{"compound": "Mn2O(SO4)", "space_group": "I41/amd", "method": "r²SCAN+U", "energy advantage of parallel spin alignment over the best alternative arrangement [meV per magnetic atom]": -64}
{"compound": "triclinic FeMn2Cl7", "space_group": "P1, no. 1", "method": "r²SCAN+rVV10", "energy advantage of parallel spin alignment over the best alternative arrangement [meV per magnetic atom]": -152}
{"compound": "monoclinic FeCaSiO5", "space_group": "C2/c, no. 15", "method": "DFT-r2SCAN", "energy advantage of parallel spin alignment over the best alternative arrangement [meV per magnetic atom]": -44}
{"compound": "orthorhombic NiLaSrO4", "space_group": "Cmmm, no. 65", "method": "DFT-r2SCAN", "energy advantage of parallel spin alignment over the best alternative arrangement [meV per magnetic atom]": -75}
{"compound": "triclinic TcCr2Li4O7", "space_group": "P1, no. 1", "method": "r²SCAN+rVV10", "energy advantage of parallel spin alignment over the best alternative arrangement [meV per magnetic atom]": -97.3}
{"compound": "tetragonal MnCsO2", "space_group": "I-42d, no. 122", "method": "DFT-r2SCAN", "energy advantage of parallel spin alignment over the best alternative arrangement [meV per magnetic atom]": 44}
{"compound": "tetragonal IrFe2Si", "space_group": "P4/nmm, no. 129", "method": "DFT-r2SCAN", "energy advantage of parallel spin alignment over the best alternative arrangement [meV per magnetic atom]": 57}
{"compound": "tetragonal MnMgCs2F6", "space_group": "P4/mmm, no. 123", "method": "r²SCAN+U", "energy advantage of parallel spin alignment over the best alternative arrangement [meV per magnetic atom]": -7}
{"compound": "tetragonal TiCr2O6", "space_group": "P42/mnm, no. 136", "method": "DFT-r2SCAN", "energy advantage of parallel spin alignment over the best alternative arrangement [meV per magnetic atom]": 53}
{"compound": "triclinic Mn3NaO6", "space_group": "P1, no. 1", "method": "DFT-r2SCAN", "remark": "the magnetic order is undecided", "energy advantage of parallel spin alignment over the best alternative arrangement [meV per magnetic atom]": -33}
{"compound": "monoclinic VFeRb2O5", "space_group": "P21, no. 4", "method": "DFT-r2SCAN", "energy advantage of parallel spin alignment over the best alternative arrangement [meV per magnetic atom]": -292}
{"compound": "monoclinic VCrCl4", "space_group": "C2/c, no. 15", "method": "r²SCAN+U", "energy advantage of parallel spin alignment over the best alternative arrangement [meV per magnetic atom]": -18}
{"compound": "orthorhombic ZnNi2Fe2B4", "space_group": "Immm, no. 71", "method": "DFT-r2SCAN", "energy advantage of parallel spin alignment over the best alternative arrangement [meV per magnetic atom]": 7}
{"compound": "monoclinic Cr3O5", "space_group": "C2/c, no. 15", "method": "r²SCAN+U", "energy advantage of parallel spin alignment over the best alternative arrangement [meV per magnetic atom]": 14}
{"compound": "hexagonal WFe2Mn3O9", "space_group": "P63cm, no. 185", "method": "DFT-r2SCAN", "energy advantage of parallel spin alignment over the best alternative arrangement [meV per magnetic atom]": -150}
{"compound": "trigonal TiSBr", "space_group": "P3m1, no. 156", "method": "r²SCAN+rVV10", "remark": "the magnetic order is undecided", "energy advantage of parallel spin alignment over the best alternative arrangement [meV per magnetic atom]": 3}